Formula & Symmetry & System & Theory & Remark & Result \\
\hline
B₃N₂P & #119 & (100) facet, 5.5 Å film & HISS & - & electron affinity 3.80 eV \\
InCdTiCl₆ & #149 & neutral indium self-interstitial (Inᵢ), 27-atom cell, from the pure elements & PET-OMat-S (machine-learned potential) & - & defect formation energy 0.70 eV \\
PdPt₂NiGe₂ & #156 & (112̄0) facet, 8.0 Å film & PBEsol+DMFT & - & largest lasting moment of a d shell in the paramagnet 0.094 μB; largest instantaneous moment of a d shell 0.987 μB; mass enhancement of the quasiparticles 1.142 \\
IrPS3Se & C2/m & sheet, 2 layers & r²SCAN+D3(BJ) & - & electron affinity 4.24 eV \\
Au₂Cu₃InSn₆ & #164 & (101̄0) facet, 7.4 Å film & WC & doubtful: it includes the strain energy of another functional's geometry & surface energy 0.69 J/m² \\
PdAu₃In₂ & #12 & - & GGA-PBEsol & - & bulk modulus 109 GPa \\
C15 RbBi₂ & - & - & r²SCAN+rVV10 & doubtful: the k-mesh, or the interpolation on it, may be too coarse & density of states within about 0.4 eV of the Fermi level 0.283 states/eV per atom \\
Cs₂SrGe₂Se₄ & #12 & - & PBEsol+D3(BJ) & doubtful: it includes the strain energy of another functional's geometry & energy of formation -1.15 eV per atom \\
Hf₅TiN₆ & #10 & neutral hafnium vacancy defect (Vac_{Hf}) (site 2 of 3), 24-atom cell & mBEEF & - & density of states within about 0.4 eV of the Fermi level 0.286 states/eV per atom \\
ordered InP₀.₂₅Sb₀.₇₅ & #160 & - & r²SCAN+SOC & - & density of states within about 0.4 eV of the Fermi level 0.044 states/eV per atom \\
CsInBr₂ & #15 & (001) facet, 16.7 Å film & GGA-PBEsol & - & ionization potential 4.45 eV \\
NbMo & Fd-3m & (111) surface, 11.1 Å film & r²SCAN & - & surface energy 3.00 J/m² \\